{"formula": "N on O's site in amorphous In-Ga oxide (In:Ga = 3:1)", "case": "at an O site originally bonded to In at 2.15 Å, In at 2.16 Å, In at 2.17 Å, In at 2.21 Å, Fermi level at the conduction band minimum, against ½N2 and ½O2", "xc": "HISS", "remark": "a learned potential made the glass; not checked against measurements, and a related check on crystals missed; one site in one model", "ΔEf (charge -1) [eV]": 3.61}
{"formula": "C_S in free-standing monolayer 2H-WS₂ under 4% biaxial tensile strain", "xc": "HSE06", "remark": "a lower bound, as the guest's own compounds aren't counted; not checked against measurements", "zero-charge formation energy under tungsten-rich conditions, with carbon from graphite [eV]": 2.61, "zero-charge formation energy under sulfur-rich conditions, with carbon from graphite [eV]": 3.90}
{"formula": "rutile TiO2", "case": "(110) film clamped to the lattice of RhO2, space group Cmm2", "xc": "r2SCAN+rVV10", "remark": "not checked against measurements", "average Ti–ligand bond length [Å]": 1.948, "shortest Ti bond length [Å]": 1.880, "effective coordination number (ECN) of titanium": 5.6, "maximum Ti displacement from the ideal position [Å]": 0.15, "maximum O displacement from the ideal position [Å]": 0.01}
{"formula": "one Cu atom on free-standing monolayer 1H-MoS2 with a vacancy of one Mo and three of its S neighbours (cut from the upper face)", "case": "where it lands from above", "xc": "r2SCAN+rVV10", "remark": "this method missed its lab check", "signed height from the midplane of the layer, positive above [Å]": -0.21}
{"formula": "reaction TiBr4(g) + 11/6 (CH3)2NNH2(g) → TiN(s) + 11/6 CH3NCH2(g) + 1/6 N2(g) + 4 HBr(g) + 1/2 NH3(g)", "xc": "optB88-vdW//rev-vdW-DF2", "remark": "this method missed its lab check, putting depositions too far uphill", "reaction energy (electronic) [eV]": 1.72, "reaction free energy at 200 °C with each gas at 1 bar [eV]": -1.35, "reaction free energy at 300 °C with each gas at 1 bar [eV]": -1.86, "reaction free energy at 400 °C with each gas at 1 bar [eV]": -2.37}
{"formula": "reaction H₂O₂ + SiH(GeH₃)₂(SiH₃) → H₂O + SiH(GeH₃)₂(OSiH₃) in aqueous solution", "case": "non-ionized species at 1 mol·L⁻¹ in pure water, solvent not modeled explicitly", "xc": "LC-ωPBE-D3(BJ)/SMD//B3LYP-D4", "remark": "checked against only a few measurements", "Gibbs free energy of reaction at 25 °C [kJ mol⁻¹]": -470.2}
{"formula": "SiO₂ on strain-free, (001)-oriented Si₀.₇₅Ge₀.₂₅", "case": "O atom (bonded to 2 Si at 1.61 Å with an angle of 164°; 5.8 Å into the amorphous SiO2 from the interface) in a stack", "xc": "HSE06", "remark": "one small model of the interface; the alloy is an ordered stand-in", "ground-state IAO charge of O [e]": -0.92}
{"formula": "first transition state in the aqueous cleavage of the Si-H bond of Si(GeH3)(SiH3)(OH)-H (a cluster model of SiGe) by OH⁻", "case": "3 further explicit waters, etchant at 1 mol/L, associative path; at this point: Si-O forms and H transfer", "xc": "ωB97M-V/SMD//B3LYP-D4", "Si-H WBO (bond to leaving group)": 0.93, "intrinsic atomic orbital partial charge on the central silicon atom [e]": 0.74, "IAO charge on the leaving H [e]": -0.14, "Wiberg bond index of the forming Si–O bond": 0.12}